First-principles data

r²SCAN on HSE06 geometries run on monoclinic HfO2 (space group No. 14), complex formed by an interstitial Li atom and substitutional N on the O site, -1 charge state, spin-1/2, at the O site with 4 Hf neighbors at an average distance of 2.20 Å, near-C1 symmetry (remark: this charge is never the stable one) finished: sum of Hf atomic spin populations = 0.55 electrons, sum of Li atomic spin populations = 0.15 electrons, sum of N atomic spin populations = 0.00 electrons, sum of O atomic spin populations = 0.30 electrons
DFT-r2SCAN run on AuAl2 (space group Fm-3m), Ar trapped at a vacancy of Al, Ar next to 4 Au and 6 Al (remark: not checked against measurements) finished: interstitial Ar–vacancy binding energy without zero-point correction (positive = attractive) = 2.89 eV, binding energy Eb between the vacancy and the Ar interstitial (zero-point vibrations included, positive if binding is favourable) = 2.90 eV
DFT-r2SCAN run on a-InGaZnO (In:Ga:Zn = 1:2:1), O atom (bonded to 1 In, 2 Ga and 1 Zn; 3.89 Å from the defect) at an O vacancy (charge +2; the missing O was bonded to 2 Ga and 2 Zn; nearest metals Ga at 2.1 Å, Zn at 2.2 Å, Zn at 2.5 Å, Ga at 2.6 Å and Ga at 3.4 Å) (remark: not checked against measurements; a learned potential made the glass; without the cell's charged background, about 0.2 eV higher per unit of positive charge; with the core hole its sign may differ) finished: O 1s binding energy shift in the initial-state approximation, relative to the O mean in the pristine film = 0.66 eV, O 1s BE shift (initial state only, same atom, defective minus pristine) = 0.14 eV
PBE0-D3(BJ)//ωB97X-D3(BJ) run on gas-phase ethyl/hydride exchange between CpRu(CO)2(C2H5) and SiH(CH3)3, forming CpRu(CO)2H and Si(CH2CH3)(CH3)3 (remark: not checked against measurements) finished: 298 K reaction enthalpy = -68.6 kJ mol⁻¹
DFT-r2SCAN run on amorphous ternary oxide containing gallium and zinc in a mole ratio of 5 to 1, O atom (bonded to 2 Ga and 1 Zn; 2.88 Å from the defect) at an O vacancy (charge 0; the missing O was bonded to 3 Ga; nearest metals Ga at 1.5 Å, Ga at 1.7 Å, Ga at 2.9 Å, Ga at 3.0 Å and Zn at 3.5 Å) (remark: such values missed their lab check; a learned potential made the glass) finished: C_Q (e²qQ/h) of ¹⁷O = 5.12 MHz, asymmetry parameter η of the electric field gradient tensor = 0.17
DFT-r2SCAN run on Al8SbAs7 (space group F-43m), Re on Al's site, an ordered alloy, on the 16e site with 3 As + 1 Sb neighbours at a mean 2.49 Å (remark: this charge state isn't settled) finished: dNN(Re–As) at q = +1 = 2.43 Å, Δr(Re) from the lattice site, q = +1 = 0.04 Å
DFT-r2SCAN run on amorphous In-Ga oxide (In:Ga = 1:1), Ga atom (bonded to 4 O; 3.95 Å from the defect) at an O vacancy (charge +2; the missing O was bonded to 1 In and 2 Ga; nearest metals Ga at 1.8 Å, In at 1.9 Å, Ga at 2.9 Å, Ga at 3.2 Å and In at 3.7 Å) (remark: such values missed their lab check; a learned potential made the glass) finished: gallium-71 quadrupolar coupling C_Q = -11.6 MHz, asymmetry parameter η of the electric field gradient tensor = 0.30
optB88-vdW on rev-vdW-DF2 geometries run on bare wurtzite ZnO(10-10), ordered monolayer of the phosphonic acid C11H25O3P (R-PO(OH)2 → RPO3H* + H*, R = undecyl, H* on a surface anion), 3.98 molecules per nm², 2 per cell (remark: not checked against measurements; a proton has passed between the heads, so the equation gives their average form) finished: ΔE_rxn per molecule (vs uncoated surface + gas, negative if favourable) = -4.20 eV
DFT-r2SCAN run on CoSi (space group No. 198), unsupported (100) film with a thickness of 1.1 nm, made, 20 atomic layers, Co/Si termination on both surfaces, each cut 0.87 Å above the next Co/Si layer, ordered Cl adlayer on the top surface at 5.2 atoms/nm², T = 300 K, transport along the higher-conductance in-plane <100> direction, projected onto atomic spheres (remark: magnetic here, unlike the bulk, perhaps spuriously; functionals differ widely on its moments) finished: fraction of the ballistic conductance carried by layer 18 from the top (Si) = 1.9 %, fraction of the ballistic conductance carried by layer 19 from the top (Si) = 1.8 %, fraction of the ballistic conductance carried by layer 20 from the top (Co) = 9.6 %
RPBE ΔSCF on r²SCAN+rVV10 geometries run on uncovered (111) face of palladium, surface Pd atom (bonded to 9 Pd, and to N of the adsorbate; 0.2 Å above the adsorbate-free surface's top heavy atom; one of 2 alike) beside intact adsorbed Hf(NMe2)4, coverage 0.95 × 10¹⁴ cm⁻² (remark: its lab check passed, but had no case like this) finished: Pd 3d5/2 core-level binding energy (CLBE, Fermi-level reference, aligned to one measured peak) = 335.68 eV, EB(Pd 3d5/2) − EB(substrate Pd 3d5/2) = 0.59 eV
HSE06 on r²SCAN geometries run on amorphous Ga-Zn oxide (Ga:Zn = 1:5), Zn atom (bonded to 4 O and 1 H; to 4 O without the defect; 1.76 Å from the defect) at an O vacancy with one H 2.3 Å away (charge -1; as H on metal; the missing O was bonded to 2 Ga and 1 Zn; the metals nearest to the vacant site are Ga at 1.6 Å, Ga at 1.8 Å, Zn at 2.5 Å, Zn at 2.9 Å and Zn at 3.3 Å) (remark: such values missed their lab check; a learned potential made the glass; metals trap two of the electrons, and in HSE06 such forms are almost never as stable as charge +1; the sign means little, as η is near 1) finished: C_Q(⁶⁷Zn) = 15.7 MHz
rev-vdW-DF2 run on RhCl3(ads) on NH-precovered Rh(111) with a NH areal density of 7.9 × 10^14 cm⁻², 1.01 nm² surface supercell finished: minimum Rh-Rh bond length between adsorbate and surface = 2.65 Å, shortest Cl–Rh bond length between adsorbate and surface = 2.48 Å, longest Rh–Cl bond in the adsorbed species = 2.38 Å